First-principles data

| compound | symmetry | case | functional | remark | result |
|---|---|---|---|---|---|
| otherwise H-saturated Si(110) surface | - | band of the Si-C stretch of CH3 bonded to Si (mixed with the wag of SiH2 bonded to C and Si; one mode per cell) at the reacting site after the step SiH3CH3(g) → SiH2CH3* + H* (at two bonded surface atoms (bare Si and bare Si)), cell covering 1.3 square nanometres | rev-vdW-DF2 | the product may have lower forms | average length of the stretching bonds 1.886 Å |
| reaction ZrF3Cl(g) + e⁻ → ZrF3(g) + Cl⁻(g) | - | - | B2GP-PLYP-D3(BJ)//ωB97X-D3(BJ) | not checked against measurements | thermochemical threshold at 0 K 1.59 eV |
| 4H-carborundum | - | Zn-for-C substitution (Zn_{C}), polytype 4H, C h-site, defect charge +1, spin 2S = 3, no carrier-phonon scattering, orientational average | PBEsol (partly with r2SCAN force constants) + T-matrix and Boltzmann transport | the same calculation in r2SCAN missed its lab check on dopants that give free carriers; the defect's scattering is probably a little low; leaves out scattering by the defect's spin or reorientation; rough, as it's largely extrapolated to long waves; from a small supercell, whose images affect the defect strongly | lattice thermal conductivity at 300 K for a defect concentration of 1 × 10²¹ cm⁻³ 57.1 W m⁻¹ K⁻¹ |
| SiH3* → SiH2* + H* on Mo(111) | - | - | optB88-vdW//rev-vdW-DF2 | the same calculation in rev-vdW-DF2 missed its lab check | E_TS − E_IS, with the adsorbed reactant as initial state 0.29 eV |
| a-Si3N4 surface bearing 4.3 NH2 groups and 4.3 NH groups per nm² | - | (1,3-cyclohexadiene)(p-cymene)ruthenium adsorbed on a full inhibitor layer of acetylacetone (enol) (bound by Hacac + NH2* → C5H7O2* + NH3; 3.4 per nm²), cell footprint 1.16 nm² | rev-vdW-DF2//r2SCAN+rVV10 | not checked against measurements; one patch of a glass that a learned potential made; the slab has a lower form | non-dissociative adsorption energy (negative if bound) -0.76 eV |
| the reaction CF2C(O)O* → CFC(O)O* + F* on Cu(111) | - | - | harmonic transition-state theory on RPBE//rev-vdW-DF2 | - | 200 °C forward rate constant, log10(k/s⁻¹) 6.0; 300 °C forward rate constant, log10(k/s⁻¹) 7.3; 400 °C forward rate constant, log10(k/s⁻¹) 8.3; log10 k_b (s⁻¹ per site, unit coverages) at 300 °C 7.8 |
| clean tungsten (110) surface | - | HfCl4 adsorbed on a full inhibitor layer of 1,3-dimethylimidazol-2-ylidene (bound by IMe → C5H7N2* + ½ H2; 3.4 per nm²), 1.48 nm² supercell, gas pressure 10 Pa | transition-state theory on rev-vdW-DF2//r2SCAN+rVV10 | not checked against measurements; with estimated vibrations | lg θ_eq for molecular adsorption at 250 °C, with no reactions considered -9.0 |
| non-crystalline In–Ga–Zn oxide with [In]:[Ga]:[Zn] = 10:1:1 | - | Ga atom (bonded to 4 O; 3.21 Å from the defect) at an O vacancy holding two H (charge +2; as one H on metal and a hydroxyl; the missing O was bonded to 3 In; nearest metals In at 1.8 Å, In at 2.3 Å, In at 2.3 Å, In at 3.2 Å and In at 3.6 Å) | HSE06 on r2SCAN geometries | such values missed their lab check; a learned potential made the glass | ⁷¹Ga quadrupole coupling C_Q (eQV_zz/h) 12.7 MHz |
| organosilica glass (SiCOH) with Si:CH3 = 3:1 (model composition Si30C10O55H30) | - | reaction Si-CH3 + HCl → Si-Cl + CH4 of one molecule with one Si-CH3 bond, at one 1.84 Å bond picked for a low product, with the attacked Si bonded to 3 O and 1 C, and the leaving C to 3 H and 1 Si at angles of 111°, 111° and 111° to the bond, in the product | r2SCAN+rVV10 | the glass is a bond-switching model | Si–Cl distance (attacked atom to the molecule's Cl) 2.04 Å |
| the gas-phase reaction Al(CH3CH(CH2)CH3)2(EtCp) → Al(cyclo[C(CH2)CHCHCHCH])(CH3CH(CH2)CH3)2 + CH3 | - | - | a collision-limit estimate on r2SCAN-D4//PBE0-D3(BJ) with Lindemann falloff | not checked against measurements | upper bound on the rate constant as log10(k/s⁻¹), 300 °C, 100 Pa N2 -6.2 |
| Te-doped GaN (P63mc, 6.25% of N sites substituted, 2.7×10²¹ cm⁻³) | - | non-SOC calculation, ordered array of neutral impurities, host at its undoped r2SCAN lattice constants | TASK on r2SCAN geometries | not checked against measurements; its carriers are neither clearly free nor bound; the valence band edge is ill-defined | ΔE on doping of the lowest split VBM level -0.303 eV; share of the valence-band-edge spectral weight in the lowest split level 64 %; valence band edge shift due to doping (second split component from the bottom) 1.184 eV; Bloch spectral weight of the second level of the split VBM in order of increasing energy 26 % |
| polar orthorhombic (Pca2_1) ZrO2, Al on 3.12% of cation sites, Ga on 3.12% of cation sites, compensating O vacancies on 1.56% of O sites | - | cell and ions relaxed to zero stress, single Zr30AlGaO63 SQS cell, single-domain state, 1 along the long axis, 3 along P measured from the fluorite phase | DFT-PBEsol | not checked against measurements | elastic constant C44 59 GPa; elastic constant C55 48 GPa; elastic constant C66 89 GPa |
| monoclinic hafnium(IV) oxide | P21/c | W-for-Hf substitution (W_{Hf}), charge -2, spin 1, about C1 symmetry, nucleus: O with 2 Hf at 2.00 to 2.09 Å and 1 W at 2.03 Å, 2.03 Å from the atom with the most spin | r2SCAN on HSE06 geometries | this charge is never the stable one | ¹⁷O quadrupole coupling constant -2.30 MHz; N↑ − N↓ in the atom's Voronoi cell 0.082 electrons |
| an α-In2Se3-type monolayer of In2Se3 | - | at -1% biaxial strain, uniform polarization reversal at fixed lattice | DFT (LDA) | not checked against measurements; rough | barrier out of a deeper well on the path 74 meV per 5-atom cell |
| vacuum-separated ZrO2 (111) slab containing 5 cation planes and constructed from the non-centrosymmetric orthorhombic structure (space group Pca2_1) | - | in-plane lattice biaxially strained by +1.5%, c is the polar axis, negative face decorated with H⁺ and positive face with OH⁻, each at 1 per 47 Å² | r2SCAN+rVV10 | not checked against measurements | ECoN in cation layer 1 (numbered from the positive face of the polarization) 5.7; ECoN in cation layer 2 (numbered from the positive face of the polarization) 6.6; ECoN in cation layer 3 (numbered from the positive face of the polarization) 6.7; ECoN in cation layer 4 (numbered from the positive face of the polarization) 6.7; ECoN in cation layer 5 (numbered from the positive face of the polarization) 5.7 |
| nickel monosilicide | Pnma | W hopping between interstitial positions, b is the shortest and c the longest lattice vector | PBEsol on r2SCAN geometries | not checked against measurements | E_m along [010] 2.98 eV; in-plane migration barrier, (001) plane 3.13 eV; upper limit on the migration energy for diffusion in all three dimensions 3.34 eV; formation energy of the highest transition state for W migration, referenced to bulk W 5.70 eV; energy of the true interstitial relative to the lowest-energy configuration, in which it occupies a host site 2.25 eV; interstitial migration energy E_m along a path that never takes a substitutional site 1.18 eV |
| isolated neutral B–Nb diatomic system | - | b = 0 trajectory on the lowest electronic state found, as a function of relative translational energy | scalar-relativistic r2SCAN | not checked against measurements | distance of closest approach r_0 at E = 1 eV 1.434 Å; distance of closest approach r_0 at E = 3 eV 1.362 Å; distance of closest approach r_0 at E = 10 eV 1.211 Å; distance of closest approach r_0 at E = 30 eV 1.024 Å; distance of closest approach r_0 at E = 100 eV 0.792 Å; distance of closest approach r_0 at E = 300 eV 0.577 Å |
| rhodium monosilicide | Pnma | unsupported 0.32-nm-thick nanosheet with (001) faces, made, 4-atomic-layer slab, both surfaces Si-terminated, unrelaxed spacing of 0.93 Å to the subsurface Rh layer, T = 300 K, transport along [100] | PBEsol + non-self-consistent spin-orbit coupling on rescaled r2SCAN geometries | not checked against measurements; the relaxation wasn't fully converged; functionals differ widely on its moments | ballistic conductance per unit width at E − E_F = -0.2 eV 2.04 G₀/nm; ballistic conductance per unit width at E − E_F = -0.1 eV 3.59 G₀/nm; ballistic conductance per unit width at E − E_F = +0.1 eV 4.49 G₀/nm; ballistic conductance per unit width at E − E_F = +0.2 eV 3.74 G₀/nm |
| layered hexagonal AlN co-doped with 4.17 cat% Li and 4.17 cat% V, held flat | - | fully relaxed, single Al44Li2V2N48 SQS | HSE06 on r2SCAN+rVV10 geometries | this method missed its lab check | calculated bandgap (counting any defect levels) 1.44 eV |
| IGZO | R3m | Fe-for-In substitution (Fe_{In}) | DFT-HSE06 | this charge state isn't settled | d_NN(Fe–O) at q = +2 1.90 Å; off-centre displacement of the Fe atom at charge +2 0.02 Å; d_NN(Fe–O) at q = +1 1.91 Å; off-centre displacement of the Fe atom at charge +1 0.02 Å; d_NN(Fe–O) at q = 0 2.05 Å; off-centre displacement of the Fe atom at charge 0 0.03 Å |
| reaction Ru(CH3NC(CH3)NCH2)(Me-amd)(CO)2* → Ru(Me-amd)(CO)2* + CH3NC(CH3)NCH2* on Ru(10-15) | - | Me-amd: N,N'-dimethylacetamidinate | optB88-vdW//rev-vdW-DF2 | the same calculation in rev-vdW-DF2 missed its lab check; further bonds break past the saddle | E_TS − E_IS, with the adsorbed reactant as initial state 0.36 eV |
| rhombohedral moly disulfide | - | As in an interstitial position (As_{i}) | r2SCAN+rVV10 | - | Bader charge of the As atom in charge state +3 1.07 e; Bader charge of the As atom in charge state +2 0.91 e; Bader charge of the As atom in charge state -1 0.11 e |
| AuAl | P21/m | Al on Au's site, the 2e Au site whose nearest neighbor is Al at 2.61 Å, cell with β = 92° | RPBE + defect scattering theory | not checked against measurements | Δρ_0,avg/c in the dilute limit 6.71 μΩ cm per at.% |
| gas-phase Y(NH2)3 fragmentation yielding Y(NH2)2 and NH2 | - | - | r2SCAN-D4//ωB97X-D3(BJ) | not checked against measurements | bond strength (BDE, 0 K) 3.99 eV |
| dehydrated amorphous SiO2 surface exposing strained silicon atoms and bearing 1.4 free OH groups per square nanometer | - | C atom (in C5HF6O2; bonded to H and 2 C) of reacted hexafluoroacetylacetone (enol) (split into C5HF6O2 (on Si) and H (on O)), adsorption density 0.69 nm⁻² | HSE06 ΔSCF on r2SCAN+rVV10 geometries | not checked against measurements; one small patch, and a learned potential made the glass; the surface is metastable, as it has a lower form; other products may be lower | C 1s core-level shift relative to C bonded to H and 2 C in gas-phase Hhfac -0.53 eV |
| an O vacancy near the interface of amorphous SiO2 on amorphous InGaZnO4 | - | 0.1 Å into the amorphous SiO2 from interface 2, at a site bonded to 2 In + 1 Si | TASK | one site in one model; a nearby site is lower; a lower state of another sort isn't counted; the same calculation in HSE06 missed its lab check | thermodynamic transition level ε(+2/0) relative to the valence band maximum of amorphous InGaZnO4 1.02 eV |
| I on S's site in free-standing monolayer 2H-WS2 | - | - | DFT-HSE06 | a lower bound, as the guest's own compounds aren't counted; not checked against measurements | neutral defect formation energy under W-rich conditions, with μ_I referenced to solid I 1.52 eV; neutral defect formation energy under S-rich conditions, with μ_I referenced to solid I 2.89 eV |
| amorphous SiBCN with 8% H (modelled as Si28B24N54C8H10) | - | reaction Si-C + HBr → Si-Br + H-C of one molecule with one Si-C bond, at one 1.77 Å bond picked for a low product, with the attacked Si bonded to 2 N and 1 C, and the leaving C to 1 B and 2 Si at angles of 110° and 117° to the bond | PBE0-D3(BJ) on r2SCAN+rVV10 geometries | the glass is a bond-switching model; this glass's gap and easiest reactions may be those of defects | calculated E_g (Γ point, unreacted cell without the molecule) 4.09 eV |
| the reactant complex of the gas-phase reaction Hf(N(CH3)2)3Cp + C6H5OH → Hf(OC6H5)(N(CH3)2)2Cp + HN(CH3)2 | - | singlet; second reactant: a molecular model of a phenolic hydroxyl; surface modeled: an oxidised carbon mask, or a resist | PBE0-D3(BJ)//ωB97X-D3(BJ) | not checked against measurements | ΔH(298 K) relative to separated reactants -41.6 kJ mol⁻¹ |
| α-Ga2O3 | R-3c | Sn on Ga's site, charge +1, no free-carrier scattering, 1e20 defects/cm³ | PBEsol (partly with r2SCAN force constants) + T-matrix and Boltzmann transport | the same calculation in r2SCAN missed its lab check on dopants that give free carriers; the defect's scattering is probably a little low | κ_L (⊥ c, 300 K) 14.5 W m⁻¹ K⁻¹; c-axis lattice thermal conductivity κ_L at 300 K 15.0 W m⁻¹ K⁻¹ |
| wurtzite AlN | P63mc | Sn on Al's site, charge +1, no free-carrier scattering, 1e20 defects/cm³, averaged over directions | r2SCAN + T-matrix and Boltzmann transport | this method missed its lab check on dopants that give free carriers; the defect's scattering is probably a little low | decrease in the lattice contribution to the thermal conductivity at 300 K 60 %; 1/κ_defective − 1/κ_pristine at 300 K 4.4 m K/kW |
| non-crystalline In–Ga–Zn oxide with [In]:[Ga]:[Zn] = 1:2:1 | - | O atom (of those within 4 Å) whose 1s level changes most at interstitial H (charge -1) | HSE06 ΔSCF on r2SCAN geometries | not checked against measurements; a learned potential made the glass; without the cell's charged background, about 0.2 eV higher per unit of positive charge; most sites include a lasting rearrangement of the glass; most sites probably have a lower form | average O 1s chemical shift from the mean oxygen binding energy in the defect-free film (15 sites) -0.37 eV; O 1s core-level binding energy shift relative to the O average in the defect-free film (minimum over 15 sites) -0.89 eV; O 1s chemical shift with respect to the average O 1s binding energy in the defect-free film, highest of 15 sites 0.32 eV |